| Formula | Symmetry | System | Theory | Bond angle Si-F-In [degrees] |
|---|---|---|---|---|
| diamond cubic Si | Fd-3m | In on Si's site next to interstitial F, charge 0, C1 but nearly Cs symmetry, atom: the defect's F, with 1 Si and 1 In as neighbours | r2SCAN | 151 |